Simulation summary

r2SCAN+rVV10 predicts that hexafluorobutadiene adsorbed on Si(100)-(2×1), with one Cl on each dimer atom (intact molecule, surface coverage 0.85 nm^-2) has a surface preparation energy (distortion to the adsorption geometry) of 0.00 eV, an adsorbate strain energy (distortion/interaction analysis) of 0.00 eV, an interaction energy of the deformed adsorbate and surface of -0.34 eV and an adsorption energy contribution from nonlocal vdW correlation of -0.24 eV. r2SCAN+rVV10 gives Sb(NMe2)3 adsorbed on α-cristobalite SiO2(101) with 4.9 single silanols per nm² (coverage 0.61 per nm², intact) (remark: at best metastable, as a reacted form is lower in r2SCAN+rVV10) a surface preparation energy (distortion to the adsorption geometry) of 0.36 eV, an adsorbate strain energy (distortion/interaction analysis) of 0.29 eV, an interaction energy of the deformed adsorbate and surface of -1.75 eV and an adsorption energy contribution from nonlocal vdW correlation of -0.45 eV. r2SCAN+rVV10 predicts that SiH3(NiPr2) adsorbed on the (0001) face of β-Si3N4 carrying 6.0 × 10¹⁴ cm⁻² OH and 6.0 × 10¹⁴ cm⁻² NH (intact molecule, surface coverage 0.67 nm^-2) (remark: the surface is metastable, as it has a lower form) has a surface preparation energy (distortion to the adsorption geometry) of 0.25 eV, an adsorbate strain energy (distortion/interaction analysis) of 0.07 eV, an interaction energy of the deformed adsorbate and surface of -1.09 eV and an adsorption energy contribution from nonlocal vdW correlation of -0.44 eV. r2SCAN+rVV10 predicts that SiMe3(NMe2) adsorbed on fluorinated monoclinic ZrO2(-111), with 18.0 F per nm² (intact molecule, surface coverage 0.75 nm^-2) (remark: the surface is metastable, as it has a lower form; a bond of the surface opens) has a surface preparation energy (distortion to the adsorption geometry) of 1.02 eV, an adsorbate strain energy (distortion/interaction analysis) of 0.49 eV, an interaction energy of the deformed adsorbate and surface of -2.33 eV and an adsorption energy contribution from nonlocal vdW correlation of -0.58 eV. r2SCAN+rVV10 predicts that InMe3 adsorbed on amorphous HfO2 with 6.7 F per nm² (intact molecule, surface coverage 0.84 nm^-2) (remark: one small patch, and a learned potential made the glass; the surface is metastable, as it has a lower form) has a surface preparation energy (distortion to the adsorption geometry) of 0.28 eV, an adsorbate strain energy (distortion/interaction analysis) of 0.40 eV, an interaction energy of the deformed adsorbate and surface of -1.98 eV and an adsorption energy contribution from nonlocal vdW correlation of -0.54 eV. r2SCAN+rVV10 gives Si(nPr)(OMe)3 adsorbed on TiN(111), with a full layer of O in the places of the next N, and H on one O in three (intact molecule, surface coverage 0.62 nm^-2) (remark: an idealized termination) a surface preparation energy (distortion to the adsorption geometry) of 0.12 eV, an adsorbate strain energy (distortion/interaction analysis) of 0.12 eV, an interaction energy of the deformed adsorbate and surface of -1.45 eV and an adsorption energy contribution from nonlocal vdW correlation of -0.61 eV. r2SCAN+rVV10 gives AsH3 precursor or reactant on an unpassivated α-Al2O3(0001) surface (intact molecule, surface coverage 0.73 nm^-2) a surface preparation energy (distortion to the adsorption geometry) of 0.17 eV, an adsorbate strain energy (distortion/interaction analysis) of 0.08 eV, an interaction energy of the deformed adsorbate and surface of -1.04 eV, an adsorption energy contribution from nonlocal vdW correlation of -0.15 eV, an adsorption ΔZPE of 0.06 eV and a highest-frequency harmonic mode of the adsorbate of 2288 cm^-1. r2SCAN+rVV10 predicts that tBuCOOH adsorbed on bare Ru(0001) (coverage 0.99 per nm², intact) has a surface preparation energy (distortion to the adsorption geometry) of 0.05 eV, an adsorbate strain energy (distortion/interaction analysis) of 0.14 eV, an interaction energy of the deformed adsorbate and surface of -1.46 eV and an adsorption energy contribution from nonlocal vdW correlation of -0.44 eV.